First-principles data

1. wurtzite boron arsenide (No. 186): HSE06 hybrid DFT (remark: with a line 66% as strong at 686 cm⁻¹) HSE06 Raman shift of the most intense line above 50 cm⁻¹ 710 cm⁻¹
2. BaZnP₂Se₆ (No. 4): HSE06 hybrid DFT (remark: relaxed again to a volume 9% larger than its try's) HSE06 Raman shift of the most intense line above 50 cm⁻¹ 223 cm⁻¹, Raman scattering efficiency of the strongest peak above 50 cm⁻¹ (HSE06) 1137.2 10⁻⁹ per cm and steradian, total Raman scattering efficiency above 50 cm⁻¹ (HSE06, LO modes excluded) 4422.6 10⁻⁹ per cm and steradian, area of the dominant Raman line normalised to that of the whole spectrum, from the HSE06 hybrid functional 26 %, maximum phonon frequency ω_max at Γ (HSE06, no NAC) 497 cm⁻¹